Computed values

compound & space group & system & method & remark & result \\
\hline
bare bixbyite In2O3(111) & - & recoil ejection of O from the surface, kick 50° from the outward normal at a random open azimuth to the outermost O, which has 3 O-In bonds to the surface, 1.78 nm² cell at 0 K & PBEsol on r²SCAN geometries & not checked against measurements; not converged with the k-mesh & frozen-atom removal energy (to take neutral O far away with every atom frozen) 6.04 eV \\
Ti5Si3 & P63/mcm & Zr on Ti's site, the lowest of the inequivalent sites & PBEsol on r²SCAN geometries & not checked against measurements & solution energy (against bulk Zr and bulk Ti) -0.11 eV \\
initially clean α-MoO3(010) surface after adsorption of 7.0 HCl molecules per nm² & - & 1.29 nm² surface cell & r²SCAN+rVV10 & a rebuilt layer, which a real surface needn't reach; from a provisional projection; the slab may be too thin & mean Cl-Mo ICOHP (added Cl bonded to 1 Mo) -4.82 eV; mean Cl-Mo bond order ICOBI (added Cl bonded to 1 Mo) 0.89 \\
the reaction N2H4* → NH2NH* + H* on Ir(111) precovered with 1.9 (Cp) per nm² & - & 1.61 nm² cell & RPBE//rev-vdW-DF2 & the layer has a lower arrangement that the search missed; the clean surface's cell may differ in width & energy of the transition state less that on the clean surface, both relative to the gas 0.56 eV \\